Computed values

[r²SCAN+U] rhombohedral CrVMo2O6 (R-3): density = 5.94 g/cm3, energy relative to the most stable decomposition products = 0 meV atom⁻¹
[r²SCAN+U+rVV10] tetragonal Mn4NBr5 (I4_1/a): density = 4.09 g/cm3, energy relative to the most stable decomposition products = 97 meV atom⁻¹
[r²SCAN] MnFeCo4P2 (P4/nmm): density = 7.68 g/cm3, energy relative to the most stable decomposition products = 197 meV atom⁻¹, energy of cohesion = 4.47 eV atom⁻¹, Fermi-level density of states = 0.14 per eV per atom
[r²SCAN+rVV10] monoclinic CaNi2GaO6 (C2/m): density = 4.66 g/cm3, energy relative to the most stable decomposition products = 26 meV atom⁻¹, energy of cohesion = 5.00 eV atom⁻¹
[r²SCAN] tetragonal Th2Bi (P4/nmm): density = 11.48 g/cm3, energy of cohesion = 5.14 eV atom⁻¹, Fermi-level density of states = 1.02 per eV per atom
[r²SCAN+rVV10] tetragonal Hg3ZnTe4 (I-42m): density = 7.43 g/cm3, energy relative to the most stable decomposition products = 4 meV atom⁻¹, energy of cohesion = 1.99 eV atom⁻¹
[r²SCAN+rVV10] monoclinic V2O2F (C2/m): density = 4.86 g/cm3, energy of cohesion = 6.01 eV atom⁻¹, Fermi-level density of states = 0.128 per eV per atom
[r²SCAN] hexagonal Ti3Nb2Ge3 (P6_3/mcm): density = 6.78 g/cm3, energy of cohesion = 5.46 eV atom⁻¹, Fermi-level density of states = 0.65 per eV per atom
[GGA-PBE] monoclinic dirubidium carbonate (Rb2CO3) (C2/c): density = 3.36 g/cm3, energy relative to the most stable decomposition products = -351 meV atom⁻¹, energy of cohesion = 4.87 eV atom⁻¹; vs measured: Rb2CO3 (P21/c): density = 3.47 g/cm³
[r²SCAN+rVV10] cubic Cs2TaI7 (Fm-3m): density = 4.34 g/cm3, energy relative to the most stable decomposition products = 192 meV atom⁻¹, energy of cohesion = 2.88 eV atom⁻¹
[r²SCAN] 2H-BaCoO3 (P63/mmc): density = 6.22 g/cm3, energy relative to the most stable decomposition products = -67 meV atom⁻¹, energy of cohesion = 5.11 eV atom⁻¹, Fermi-level density of states = 0.49 per eV per atom; vs measured: density = 6.1 g/cm³ (BaNiO3 type)
[r²SCAN+rVV10] monoclinic EuYO2(OH)2 (P2_1/m): density = 5.64 g/cm3, energy relative to the most stable decomposition products = 2 meV atom⁻¹, energy of cohesion = 5.54 eV atom⁻¹
[r²SCAN+rVV10] tetragonal Ta13Re3PdSe2 (I4mm), no spin: density = 15.95 g/cm3, energy of cohesion = 7.83 eV atom⁻¹, Fermi-level density of states = 0.556 per eV per atom
[r²SCAN] monoclinic Li2AlRhS4 (P2/c): density = 3.57 g/cm3, energy relative to the most stable decomposition products = 36 meV atom⁻¹, energy of cohesion = 4.19 eV atom⁻¹
[r²SCAN+U] tetragonal NaLaCoO3 (P4/mmm): density = 5.37 g/cm3, Fermi-level density of states = 0.041 per eV per atom
[r²SCAN] tetragonal Rb3Fe4F13 (I4/mmm): density = 4.33 g/cm3, energy of cohesion = 4.27 eV atom⁻¹, Fermi-level density of states = 0.42 per eV per atom